DFT results

aluminum vacancy diffusion along the Σ3(112)[11̄0] STGB in CsCl-structured RhAl / r2SCAN (remark: not checked against measurements) / energy of the defect at the boundary minus that of the same defect in bulk RhAl 0.20 eV